Crystal, Symmetry, Theory, N(E_F) [per eV per atom]
ScMgZr2, P4/mmm, r²SCAN, 1.27
K₂ScUSe₄, P2/m, r2SCAN+rVV10, 0.069
ZrTi₂ZnN, P4/mmm, r²SCAN, 0.47
TiAuZn6, P4/mmm, r²SCAN, 0.32
Rh₂FeSi, I4/mmm, r²SCAN, 0.27
Nb₃IrN, Cmcm, r²SCAN, 0.71
PbCeCuSe₄, P2₁/m, r²SCAN, 0.48
SrBi2F11, Ibam, r²SCAN, 0.23
La₃PdZn₂, P4/mmm, r²SCAN, 0.77
CuInTiS₃, Cmcm, r²SCAN, 0.028
LaRh₃GaB, Cmcm, r²SCAN, 0.16
Y₃Ni₄Ga₄, Immm, r²SCAN, 0.60
EuSi, Cmcm, r²SCAN, 0.82
Y₃Mg₄Cu₂, C2/m, r²SCAN, 0.61
rock-salt HoSb, -, r2SCAN+rVV10, 0.11
Heusler ScPd₂Ga, -, r²SCAN, 0.47
La3Ir2Al4, C2/m, r²SCAN, 0.63
Sc₆SnP₂Se₃, C2/m, r²SCAN, 0.38
Ru₅Ir, P6̄2m, r²SCAN, 0.72
CaNi5Al7, Imm2, r²SCAN, 0.49
Nb2Al, P42/mnm, r²SCAN, 0.61
BiCrS₂, R3̄m, r²SCAN, 0.13
Y2Hf4In3N3, C2/c, r²SCAN, 0.31
YTiAs, I4/mmm, r²SCAN, 0.60
La₃PdAu₂, Cmmm, r²SCAN, 0.81
LaYAgZn, F4̄3m, r²SCAN, 0.67
SrCaAgAu, F4̄3m, r²SCAN, 0.69
Dy₆FeSb₂, P6̄2m, r2SCAN+rVV10, 0.76
Sc₂Zr₂Co₃, I2₁3, r²SCAN, 0.70
SrMg₃In, P2₁/m, r²SCAN, 0.46
MgFe3Al9, C2/m, r²SCAN, 0.37
La₂RhZn₄Ga₃, P4̄m2, r²SCAN, 0.39